{"formula": "Na₆CuF₈", "sg": "#139", "xc": "r2SCAN+U", "mean Na Bader volume [Å3]": 8.0, "mean Cu Bader volume [Å3]": 8.7, "mean F Bader volume [Å3]": 16.4}